Crystal  Symmetry  Case  Theory  Remark  Principal ⁴³Ca hyperfine value (smallest in size) [MHz]  Principal ⁴³Ca hyperfine value (middle in size) [MHz]  Principal ⁴³Ca hyperfine value (largest in size) [MHz]
monoclinic HfO2  P21/c  Ca on Hf's site next to Ta on Hf's site, charge 0, spin 1/2, about C1 symmetry, nucleus: Ca with 7 O at 2.25 to 2.37 Å, part of the defect, 2.35 Å from the atom with the most spin  HSE06 hybrid DFT  this charge is never the stable one; the isotropic part lacks core polarization  -7.35  -7.35  -14.8